Calculated properties

ordered ScAl0.5Ga0.5O3 (space group #8) was studied in DFT (PBEsol) (remark: doubtful), where its hole mass (harmonic mean over directions) equals 2.223 m_e. A sheet of BiSb3Se2Te4 (space group Pm) (1 layer) was studied in PBE+D3(BJ) (remark: doubtful), where its hole mass (harmonic mean over directions) equals 0.235 m_e. NaAg2CuI4 (space group P-42m) was studied in DFT (PBE), where its hole mass (harmonic mean over directions) equals 0.718 m_e, its shear modulus (Hill average) equals 5.37 GPa, its Young's modulus (Hill average) equals 14.94 GPa and its highest zone-centre vibration of the computed cell equals 159.0 cm⁻¹. Within DFT (PBE), Cs4BaBr6 (space group #167) (remark: doubtful) is found to have a hole mass (harmonic mean over directions) of 2.241 m_e. ScInAlN3 (space group #11) was studied in DFT (PBE), where its hole mass (harmonic mean over directions) equals 0.665 m_e. Within DFT (LDA), a 2D slab of BiSbTe3 (space group #166) (1-layer) is found to have a hole mass (harmonic mean over directions) of 0.355 m_e. Within PBEsol+D3(BJ), Ga2AlInO6 (space group Cm) (remark: doubtful) is found to have a hole mass (harmonic mean over directions) of 3.712 m_e. Within PBE+D3, zinc silicon nitride (space group #156) is found to have a hole mass (harmonic mean over directions) of 0.650 m_e. Within PBE+D3(BJ), a 2D slab of BiSbSeTe2 is found to have a hole mass (harmonic mean over directions) of 0.568 m_e. Within DFT (PBE), Ga4Al2AsN3P2 (space group #5) (remark: doubtful: the gap is so narrow that the bands may be inverted) is found to have a hole mass (harmonic mean over directions) of 0.205 m_e. Within DFT (LDA), YAlO3 (space group R32) (remark: doubtful) is found to have a hole mass (harmonic mean over directions) of 1.672 m_e. A 2D slab of ordered GeTe0.5Se0.5 (space group #26) (1-layer) was studied in vdW-DF-cx, where its hole mass (harmonic mean over directions) equals 0.199 m_e. LaLuTa2O8 (space group #3) was studied in DFT (PBEsol) (remark: doubtful), where its hole mass (harmonic mean over directions) equals 2.423 m_e. Within LAK, LaLuAl2O6 (space group #44) (remark: doubtful) is found to have a hole mass (harmonic mean over directions) of 1.036 m_e. Within DFT (PBE), SnSi2Ge3 (space group #44) (remark: doubtful: the gap is so narrow that the bands may be inverted) is found to have a hole mass (harmonic mean over directions) of 0.050 m_e. Within DFT (PBEsol), ZrSnGeSiO8 (space group P-1) is found to have a hole mass (harmonic mean over directions) of 1.661 m_e, a shear modulus (Hill average) of 114.1 GPa, a Young's modulus (Hill average) of 291.5 GPa and a highest zone-centre vibration of the computed cell of 793.6 cm⁻¹.